compound & space group & case & method & computed band gap [eV] & lab value \\
\hline
AsBaGeRh$_{2}$ & Fmm2 & - & HISS & 0.00 & - \\
RbLiCdSeS & C2221 & - & HSE06 & 2.72 & - \\
Al$_{2}$Au$_{2}$Sr & I4/mmm & - & optPBE-vdW & 0.00 & - \\
AlInO$_{6}$SnSr & R3 & +1% biaxial strain in the (11-20) plane & RS-DDH & 5.63 & - \\
Cu2MgSiSe2Te2 & Fmm2 & - & HSE06 & 1.51 & - \\
GeHfO$_{8}$Pb$_{2}$ & Cmm2 & - & HSE06 & 1.77 & - \\
Nb2N & Pnnm & - & r2SCAN & 0.00 & Nb2N (phase not stated): band gap 0 eV (a metal, no gap) \\
Cs$_{2}$GeHgSe$_{4}$ & I$\bar{4}$2m & -3.6% uniaxial strain along [110] & PBEsol & 1.43 & - \\
AgCl$_{6}$Fr$_{2}$In & Fm$\bar{3}$m & - & HISS & 3.11 & - \\
BeO & P6$_{3}$/m & at 6 GPa & DD-r2SCANH & 10.44 & BeO (adamantine) at ambient pressure: band gap 10.5 eV (300 K) \\
BrH phase III & - & at 1 GPa & HSE06+D3 & 5.99 & - \\
BCaMg$_{2}$N$_{3}$ & P6$_{3}$/mmc & -1% biaxial strain in the (0001) plane & vdW-DF-cx & 0.00 & - \\
Au$_{3}$Ga & Pm$\bar{3}$m & - & HSE06 & 0.00 & - \\
BaLuO6I & P312 & - & TASK & 3.72 & - \\
AsIrSe & P2$_{1}$3 & - & evGW0@r2SCAN & 1.79 & - \\
In$_{2}$K & Imma & - & r2SCAN & 0.00 & - \\